{"formula": "Al3Li", "sg": "No. 221", "case": "stoichiometric crystal", "xc": "RPBE + transition-state theory with r2SCAN vibrations", "remark": "the same calculation in r2SCAN missed its lab check on diffusion in compounds; a lower path may exist", "Arrhenius activation energy of the Al net-transport diffusion coefficient (not the tracer one) at 300 °C [eV]": 1.52, "log₁₀(D / cm² s⁻¹) for net Al transport at 100 °C (non-tracer)": -21.7, "log₁₀(D / cm² s⁻¹) for net Al transport at 300 °C (non-tracer)": -14.6, "log₁₀(D / cm² s⁻¹) for net Al transport at 400 °C (non-tracer)": -12.6}
{"formula": "isolated system of one neutral yttrium atom and one neutral hafnium atom", "case": "lowest electronic state found, relative to the separate atoms", "xc": "scalar-relativistic ωB97M-V", "remark": "not checked against measurements; lacks spin-orbit coupling, which matters here", "pair potential V(r) at r = 1.8 Å [eV]": 5.847, "pair potential V(r) at r = 2 Å [eV]": 1.397, "pair potential V(r) at r = 2.2 Å [eV]": -0.163, "pair potential V(r) at r = 2.4 Å [eV]": -0.752}
{"formula": "rutile germanium dioxide", "sg": "No. 136", "case": "Mo at the Ge position (Mo(Ge)), in its lowest form at each charge", "xc": "HSE06 hybrid DFT", "remark": "not checked against measurements", "relaxation volume in charge state 0 [Å^3]": 6.4}
{"formula": "a-In–Ga–Zn–O with cation ratio In:Ga:Zn = 1:3:6", "case": "O atom (neighbours Ga at 1.82 Å (which has 4 O), Zn at 1.87 Å (4 O), Zn at 1.90 Å (4 O); 2.68 Å from the defect) at interstitial H (charge -1; as H on metal; nearest metals Zn at 1.6 Å, Zn at 1.6 Å, In at 2.7 Å, Zn at 3.1 Å and Zn at 3.2 Å)", "xc": "LAK ΔSCF on r2SCAN geometries", "remark": "not checked against measurements; a learned potential made the glass; usually not the lowest form at this charge; includes a lasting rearrangement of the glass; without the cell's charged background, about 0.2 eV higher per unit of positive charge", "core-electron binding energy shift ΔCEBE of O 1s from the O mean in the defect-free film [eV]": -0.60}
{"formula": "EtSH adsorbed on fluorinated bixbyite In2O3(111), with 3.4 bridging F per nm²", "case": "coverage 0.56 per nm², intact", "xc": "r2SCAN+rVV10", "remark": "not checked against measurements", "adsorption energy E_ads (negative = exothermic) [eV]": -1.18}
{"formula": "Mg3Pd", "sg": "P63/mmc", "case": "r2SCAN structure", "xc": "r2SCAN + Boltzmann transport with a constant relaxation time", "remark": "this method missed its lab check on Hall coefficients for a constant mean free path; a component's sign depends on the scattering that is assumed", "ordinary low-field Hall coefficient RH for B ∥ a at 295 K (negative for electrons) [×10⁻¹⁰ m³/C]": 0.183, "normal Hall coefficient at 295 K in a weak magnetic field parallel to c (negative for n-type conduction) [×10⁻¹⁰ m³/C]": 1.17, "directional mean of the ordinary Hall coefficient for ωcτ ≪ 1 at 295 K (RH < 0 for electrons) [×10⁻¹⁰ m³/C]": 0.512}
{"formula": "adsorbate-free Cu(111)", "case": "reaction EtSH → SEt* + H* (dissociative adsorption), 0.88 nm² cell", "xc": "transition-state theory on r2SCAN+rVV10", "remark": "this method missed its lab check on barriers", "log10 k (s⁻¹) for barrier crossing from the adsorbed state, 100 °C": 9.4, "log10 k (s⁻¹) for barrier crossing from the adsorbed state, 200 °C": 10.1, "log10 k (s⁻¹) for barrier crossing from the adsorbed state, 300 °C": 10.6, "log10 k (s⁻¹) for barrier crossing from the adsorbed state, 400 °C": 11.0}
{"formula": "interstitially incorporated Ru in amorphous Si4O5N2", "case": "charge +2, Fermi level at mid-gap, mean over cells' lowest sites", "xc": "PBEsol on r2SCAN geometries", "remark": "not checked against measurements; a learned potential made the glass; this method may prefer other sites", "solution energy with bulk ruthenium as the reference state [eV]": 6.06, "E_sol (ref. free Ru atom) [eV]": -1.71}